Computed values

| Crystal | Case | Theory | Remark | Bader charge of Zr (ground state) [e] | Bader charge of Zr (with the core hole, counting its charge) [e] | Range of the initial-state Zr 3d5/2 shifts over the like atoms (highest less lowest) [eV] |
|---|---|---|---|---|---|---|
| (-111)-oriented monoclinic ZrO2 after surface hydroxylation (4.5 × 10¹⁴ OH/cm² in bridging sites) | surface Zr atom (bonded to 6 O, and to Cl of the adsorbate; 1.7 Å below the adsorbate-free surface's top heavy atom; one of 2 alike) beside intact adsorbed SiCl4, adsorption density 0.75 nm⁻² | r2SCAN on r2SCAN+rVV10 geometries | partly dissociated, with a bond stretched by over 18%; a bond of the surface opens | 2.62 | 2.66 | 0.06 |